Q: What does r2SCAN+rVV10 give for orthorhombic Y₃TaO₇ (C222₁)?
A: The largest acousto-optic figure of merit for longitudinal sound is 1.60 10⁻¹⁵ s³/kg, the largest Brillouin figure n⁷p²/ρv is 93.0 10⁻⁹ m² s/kg, the change of the mean refractive index with pressure is 2.61 10⁻³ per GPa and the largest stress-optic coefficient is 4.77 per TPa.

Q: What does r2SCAN+rVV10 give for orthorhombic zinc tin nitride (Pna2₁)?
A: The largest acousto-optic figure of merit for longitudinal sound is 12.73 10⁻¹⁵ s³/kg, the largest Brillouin figure n⁷p²/ρv is 1390 10⁻⁹ m² s/kg, the change of the mean refractive index with pressure is -10.46 10⁻³ per GPa and the largest stress-optic coefficient is 4.90 per TPa.

Q: What does r2SCAN+rVV10 give for La2O(CN2)2 (C2/c)?
A: The largest acousto-optic figure of merit for longitudinal sound is 4.26 10⁻¹⁵ s³/kg, the largest Brillouin figure n⁷p²/ρv is 259.5 10⁻⁹ m² s/kg, the change of the mean refractive index with pressure is 4.56 10⁻³ per GPa and the largest stress-optic coefficient is 13.8 per TPa.

Q: What does r2SCAN+rVV10 give for Bi2ZnO4 (C2/m)?
A: The largest acousto-optic figure of merit for longitudinal sound is 48.16 10⁻¹⁵ s³/kg, the largest Brillouin figure n⁷p²/ρv is 779 10⁻⁹ m² s/kg, the change of the mean refractive index with pressure is 14.60 10⁻³ per GPa and the largest stress-optic coefficient is 21.67 per TPa.

Q: What does r2SCAN+rVV10 give for trigonal Sr₃Nb₆O₁₁ (P3̄m1)?
A: The largest acousto-optic figure of merit for longitudinal sound is 2.03 10⁻¹⁵ s³/kg, the largest Brillouin figure n⁷p²/ρv is 198 10⁻⁹ m² s/kg, the change of the mean refractive index with pressure is 1.48 10⁻³ per GPa and the largest stress-optic coefficient is 6.85 per TPa.

Q: What does r2SCAN+rVV10 give for orthorhombic LaOSe (Cmce)?
A: The largest acousto-optic figure of merit for longitudinal sound is 19.74 10⁻¹⁵ s³/kg, the largest Brillouin figure n⁷p²/ρv is 711.2 10⁻⁹ m² s/kg, the change of the mean refractive index with pressure is 7.82 10⁻³ per GPa and the largest stress-optic coefficient is 10.5 per TPa.

Q: What does r2SCAN+rVV10 give for trigonal SrMg₂Sb₂ (P3̄m1)?
A: The largest acousto-optic figure of merit for longitudinal sound is 7.99 10⁻¹⁵ s³/kg, the largest Brillouin figure n⁷p²/ρv is 246 10⁻⁹ m² s/kg, the change of the mean refractive index with pressure is 2.46 10⁻³ per GPa and the largest stress-optic coefficient is 23.5 per TPa.

Task: estimate the r2SCAN+rVV10 result for Ag2CdSiTeS3 (Cm).
Answer: largest acousto-optic figure of merit for longitudinal sound 25.49 10⁻¹⁵ s³/kg, largest Brillouin figure n⁷p²/ρv 838 10⁻⁹ m² s/kg, change of the mean refractive index with pressure 10.19 10⁻³ per GPa and largest stress-optic coefficient 56.2 per TPa